{"formula": "BaFe3O4", "sg": "Cmmm", "xc": "r2SCAN", "remark": "doubtful", "magnetic moment [μB per atom]": 1.32}